three-step thermal ALD of NiAl with Ni(CO)₄, Al(CH₃)₃ and H₂ pulses, in that order, on Al-terminated NiAl(100), doses: 10 Pa for 2 s then 100 Pa for 10 s then 100 Pa for 10 s, with 5 s purges
functional: a mean-field microkinetic model on RPBE//rev-vdW-DF2 (worse than guessing on published processes)
remark: this model missed its lab check; growth from the precursor alone may be false; the model has no sink for the precursor's carbon, so any that stays limits growth; saturation is unsure, as dense layers rebuild the surface; no growth of NiAl, with solid C favoured; that may be false, as this functional puts deposition too far uphill; not yet steady
net per-cycle Al growth at 100 °C: 0.00 atoms/nm²
net per-cycle Ni growth at 100 °C: 0.065 atoms/nm²
net per-cycle Al growth at 200 °C: 0.014 atoms/nm²
net per-cycle Ni growth at 200 °C: 0.0085 atoms/nm²